Computed values

| compound | case | functional | remark | theoretical average majority-spin Mn d-level energy in the gap above the valence-band edge [eV] | theoretical onset of the majority-spin Mn d-derived gap states above the VBM [eV] | theoretical top of the majority-spin Mn d level in the gap above the valence band edge [eV] | occupation of the Mn d level in the gap, majority spin [%] | Mn weight of the majority-spin Mn d level in the band gap [%] |
|---|---|---|---|---|---|---|---|---|
| Si:Mn (Fd-3m, [Mn] = 3.9×10²⁰ cm⁻³, 0.781% of Si sites) | periodic neutral impurities, r2SCAN lattice of the undoped host, spin-orbit coupling neglected | TASK on r²SCAN geometries | not checked against measurements; its carriers are neither clearly free nor bound; the valence band edge is ill-defined | 0.13 | 0.07 | 0.23 | 73 | 28 |
| 3C-SiC (F-43m) with Mn on 3.12% of the C sites (1.5×10²¹ cm⁻³) | periodic array of neutral dopants, at the undoped r2SCAN lattice, site symmetry m, no spin-orbit coupling | r²SCAN | not checked against measurements; another form is close in energy, and other methods may prefer it; the valence band edge is ill-defined | 0.41 | -0.60 | 1.04 | 100 | 63 |